Computed values

* Na5InO4(010) in Pmmn, 15.2 Å film: HSE06 CBM depth below vacuum 1.7 eV
* Mg2La3Al7 in R-3m: r2SCAN unit-cell parameter a 5.774 Å, cell length c 27.48 Å